DFT results

An O atom (bonded to 2 Ga and 1 Zn; 2.78 Å from the defect) at an O vacancy (charge +2; the missing O was bonded to 2 Ga and 1 Zn; nearest metals Zn at 2.1 Å, Ga at 2.4 Å, Ga at 2.6 Å, Ga at 2.9 Å and Ga at 3.2 Å) in Ga-Zn-O in the amorphous phase (Ga:Zn at. ratio 5:1) was studied in r²SCAN (remark: not checked against measurements; a learned potential made the glass; without the cell's charged background, about 0.2 eV higher per unit of positive charge; with the core hole its sign may differ), where its initial-state O 1s binding-energy shift (relative to its element's mean in the defect-free film) equals 0.13 eV and its initial-state O 1s binding-energy shift (relative to the same atom without the defect) equals 0.29 eV. An O atom (bonded to 4 Zn; 3.19 Å from the defect) at interstitial H (charge +1; as a hydroxyl; nearest metals Zn at 2.3 Å, Zn at 2.3 Å, Zn at 2.5 Å, Zn at 2.6 Å and Zn at 2.6 Å) in Ga-Zn-O in the amorphous phase (Ga:Zn at. ratio 1:5) was studied in r²SCAN (remark: not checked against measurements; a learned potential made the glass; without the cell's charged background, about 0.2 eV higher per unit of positive charge; with the core hole its sign may differ), where its initial-state O 1s binding-energy shift (relative to its element's mean in the defect-free film) equals 0.17 eV and its initial-state O 1s binding-energy shift (relative to the same atom without the defect) equals -0.07 eV. Within r²SCAN, an O atom (bonded to 4 In; 3.70 Å from the defect) at an O vacancy holding one H (charge +1; as H on metal; the missing O was bonded to 3 In and 1 Ga; nearest metals In at 2.1 Å, Ga at 2.2 Å, In at 2.2 Å, In at 2.5 Å and In at 3.4 Å) in In-Ga-O in the amorphous phase (In:Ga at. ratio 3:1) (remark: not checked against measurements; a learned potential made the glass; without the cell's charged background, about 0.2 eV higher per unit of positive charge; with the core hole its sign may differ) is found to have an initial-state O 1s binding-energy shift (relative to its element's mean in the defect-free film) of -0.03 eV and an initial-state O 1s binding-energy shift (relative to the same atom without the defect) of 0.06 eV. An O atom (bonded to 2 In and 2 Ga; 3.03 Å from the defect) at interstitial H (charge +1; as a hydroxyl; nearest metals Ga at 2.4 Å, Ga at 2.7 Å, Ga at 2.7 Å, Ga at 3.4 Å and In at 3.5 Å) in amorphous oxide with a metal composition of In:Ga:Zn = 2:3:1 was studied in r²SCAN (remark: not checked against measurements; a learned potential made the glass; without the cell's charged background, about 0.2 eV higher per unit of positive charge; with the core hole its sign may differ), where its initial-state O 1s binding-energy shift (relative to its element's mean in the defect-free film) equals -0.05 eV and its initial-state O 1s binding-energy shift (relative to the same atom without the defect) equals 0.09 eV. An O atom (bonded to 1 In, 2 Ga and 1 Zn; 3.28 Å from the defect) at an O vacancy (charge 0; the missing O was bonded to 2 In, 1 Ga and 1 Zn; nearest metals Ga at 1.5 Å, In at 2.1 Å, In at 2.6 Å, Zn at 2.9 Å and Zn at 3.0 Å) in amorphous oxide with a metal composition of In:Ga:Zn = 3:2:1 was studied in r²SCAN (remark: not checked against measurements; a learned potential made the glass; with the core hole its sign may differ), where its initial-state O 1s binding-energy shift (relative to its element's mean in the defect-free film) equals 0.27 eV and its initial-state O 1s binding-energy shift (relative to the same atom without the defect) equals 0.10 eV. An O atom (bonded to 1 In, 1 Ga and 2 Zn; 3.31 Å from the defect) at interstitial H (charge -1; as a hydroxyl; nearest metals Ga at 2.3 Å, Zn at 2.4 Å, In at 2.7 Å, Zn at 2.8 Å and In at 2.9 Å) in amorphous oxide with a metal composition of In:Ga:Zn = 5:1:3 was studied in r²SCAN (remark: not checked against measurements; a learned potential made the glass; it may ionize in a larger cell; metals trap two of the electrons, and in HSE06 such forms are almost never as stable as charge +1; includes a lasting rearrangement of the glass; without the cell's charged background, about 0.2 eV higher per unit of positive charge; with the core hole its sign may differ), where its initial-state O 1s binding-energy shift (relative to its element's mean in the defect-free film) equals 0.00 eV and its initial-state O 1s binding-energy shift (relative to the same atom without the defect) equals 0.46 eV. Within r²SCAN, an O atom (bonded to 2 Ga and 2 Zn; 2.64 Å from the defect) at an O vacancy (charge +2; the missing O was bonded to 2 Ga and 1 Zn; nearest metals Ga at 1.9 Å, Zn at 2.3 Å, Ga at 2.6 Å, Zn at 3.2 Å and Zn at 3.2 Å) in amorphous In-Ga-Zn oxide (In:Ga:Zn = 1:2:1) (remark: not checked against measurements; a learned potential made the glass; without the cell's charged background, about 0.2 eV higher per unit of positive charge; with the core hole its sign may differ) is found to have an initial-state O 1s binding-energy shift (relative to its element's mean in the defect-free film) of 1.28 eV and an initial-state O 1s binding-energy shift (relative to the same atom without the defect) of 0.50 eV. An O atom (bonded to 1 Ga and 3 Zn; 3.30 Å from the defect) at interstitial H (charge +1; as a hydroxyl; nearest metals Zn at 2.3 Å, Zn at 2.5 Å, Ga at 2.6 Å, Zn at 2.8 Å and Ga at 2.9 Å) in amorphous Ga-Zn oxide (Ga:Zn = 1:2) was studied in r²SCAN (remark: not checked against measurements; a learned potential made the glass; includes a lasting rearrangement of the glass; without the cell's charged background, about 0.2 eV higher per unit of positive charge; with the core hole its sign may differ), where its initial-state O 1s binding-energy shift (relative to its element's mean in the defect-free film) equals 0.04 eV and its initial-state O 1s binding-energy shift (relative to the same atom without the defect) equals -0.46 eV. An O atom (bonded to 1 Ga and 3 Zn; 2.56 Å from the defect) at an O vacancy holding one H (charge -1; as H on metal; the missing O was bonded to 4 Zn; nearest metals Zn at 1.6 Å, Zn at 1.8 Å, Zn at 1.8 Å, Zn at 2.3 Å and Zn at 3.1 Å) in amorphous oxide with a metal composition of In:Ga:Zn = 1:3:6 was studied in r²SCAN (remark: not checked against measurements; a learned potential made the glass; metals trap two of the electrons, and in HSE06 such forms are almost never as stable as charge +1; without the cell's charged background, about 0.2 eV higher per unit of positive charge; with the core hole its sign may differ), where its initial-state O 1s binding-energy shift (relative to its element's mean in the defect-free film) equals 0.30 eV and its initial-state O 1s binding-energy shift (relative to the same atom without the defect) equals 0.03 eV. An O atom (bonded to 4 Zn; 2.61 Å from the defect) at an O vacancy with one H 2.4 Å away (charge -1; as H on metal; the missing O was bonded to 1 In and 3 Zn; the metals nearest to the vacant site are In at 1.7 Å, Zn at 1.8 Å, Zn at 2.0 Å, Zn at 2.3 Å and In at 3.3 Å) in amorphous In-Zn oxide (In:Zn = 1:3) was studied in r²SCAN (remark: not checked against measurements; a learned potential made the glass; it may ionize in a larger cell; metals trap two of the electrons, and in HSE06 such forms are almost never as stable as charge +1; without the cell's charged background, about 0.2 eV higher per unit of positive charge; with the core hole its sign may differ), where its initial-state O 1s binding-energy shift (relative to its element's mean in the defect-free film) equals -0.08 eV and its initial-state O 1s binding-energy shift (relative to the same atom without the defect) equals -0.16 eV. An O atom (neighbours Zn at 2.07 Å (which has 4 O), In at 2.14 Å (6 O), In at 2.18 Å (5 O), In at 2.25 Å (5 O)) in In-Zn-O in the amorphous phase (In:Zn at. ratio 2:1) (quenched, defect-free, sample ID 3) was studied in r²SCAN (remark: not checked against measurements; a learned potential made the glass), where its initial-state O 1s binding-energy shift (relative to its element's mean in the defect-free film) equals 0.49 eV. An O atom (bonded to 1 In and 2 Ga; 3.66 Å from the defect) at interstitial H (charge +1; as a hydroxyl; nearest metals Ga at 2.3 Å, Ga at 2.5 Å, Ga at 2.7 Å, In at 2.9 Å and In at 3.1 Å) in In-Ga-O in the amorphous phase (In:Ga at. ratio 1:5) was studied in r²SCAN (remark: not checked against measurements; a learned potential made the glass; without the cell's charged background, about 0.2 eV higher per unit of positive charge; with the core hole its sign may differ), where its initial-state O 1s binding-energy shift (relative to its element's mean in the defect-free film) equals 0.26 eV and its initial-state O 1s binding-energy shift (relative to the same atom without the defect) equals -0.03 eV.